Calculated properties

compound	space group	case	method	remark	result
ZrSe	P63mc	-	HSE06 hybrid DFT	doubtful: it includes the strain energy of another functional's geometry	relative total energy (P-6m2 phase taken as zero) 625.7 meV atom⁻¹
AgCu2PS4	Pmn21	-0.8% biaxial strain in the (001) plane	r2SCAN meta-GGA	-	volume per atom 18 Å3/atom
tetragonal La<sub>3</sub>MgN	P4/mmm	-	DFT (PBEsol)	-	ρλ figure of merit for basal-plane transport 12.31 10⁻¹⁶ Ω m²; ρ<sub>0</sub> × λ (∥ c) 17.38 10⁻¹⁶ Ω m²; Poisson's ratio (Voigt–Reuss–Hill average) 0.247; isotropic aggregate V<sub>P</sub> 3.677 km/s; shear sound speed (polycrystalline) 2.132 km/s; θ<sub>D</sub>^el 238.1 K
monoclinic ScGa<sub>2</sub>AlN<sub>4</sub>	P2/m	-	r2SCAN meta-GGA	without LO-TO splitting	highest Γ-point phonon frequency 727 cm^-1
Zn2Y6Ga3Si	I4mm	-	HSE06 hybrid DFT	-	near-Fermi-level density of states (DOS, window half-width ≈ 0.4 eV) 0.401 states/eV per atom
rhombohedral BaCu<sub>2</sub>In	R-3m	-	r2SCAN+rVV10	-	near-Fermi-level density of states (DOS, window half-width ≈ 0.2 eV) 0.524 states/eV per atom; average v<sub>F</sub> 5.646 10⁵ m/s
Hf4AgCu	P4/mmm	-	HSE06 hybrid DFT	-	bulk modulus B<sub>0</sub> 116 GPa
SnSi7	Pmm2	-	PET-OMAD-S (machine-learned potential)	-	volume per atom 22 Å3/atom
orthorhombic BaSrCa<sub>2</sub>Ge<sub>2</sub>	Pmn2<sub>1</sub>	-	r2SCAN meta-GGA	-	volume per atom 32 Å3/atom
trigonal ZrVMo	P3m1	-	PET-OMAD-S (machine-learned potential)	-	C<sub>44</sub> 64.09 GPa; Poisson's ratio (Voigt–Reuss–Hill average) 0.382; isotropic aggregate V<sub>P</sub> 4.998 km/s; shear sound speed (polycrystalline) 2.182 km/s; θ<sub>D</sub>^el 289.2 K
trigonal Mg<sub>3</sub>Cd<sub>3</sub>SeTe<sub>5</sub>	P3m1	-	vdW-DF2	-	volume per atom 36 Å3/atom
trigonal Mg<sub>2</sub>Hg<sub>2</sub>Se<sub>3</sub>Te	P3m1	(0001) plane strained biaxially by -1%	r2SCAN meta-GGA	-	frequency of the lowest Γ-point optical mode (negative values denote imaginary frequencies) 17.78 cm^-1
trigonal MgCd<sub>3</sub>S<sub>3</sub>Se	P3m1	(0001) plane strained biaxially by -1.2%	HSE06 hybrid DFT	-	calculated min. direct gap 1.989 eV
Fr2CsBiH2F4	I4/mmm	-	PET-MAD-S 1.6 (machine-learned potential)	-	ΔE<sub>f</sub> -1.9 eV atom⁻¹
PtPdSi	F-43m	-	r2SCAN meta-GGA	-	near-Fermi-level density of states (DOS, window half-width ≈ 0.2 eV) 0.445 states/eV per atom; average v<sub>F</sub> 6.709 10⁵ m/s; free-carrier plasma energy averaged over all directions 6.804 eV; mean ρ<sub>0</sub> × λ over crystal directions 9.536 10⁻¹⁶ Ω m²
orthorhombic Li<sub>3</sub>NbSe<sub>2</sub>Te<sub>2</sub>	Cmm2	-	DFT (PBEsol)	-	bulk modulus B<sub>0</sub> 9 GPa